{"compound": "Ca3Au4In4", "space_group": "Immm", "method": "r²SCAN", "stiffness coefficient c44 [GPa]": 14.1, "stiffness coefficient c55 [GPa]": 15.5, "stiffness coefficient c66 [GPa]": 41.3}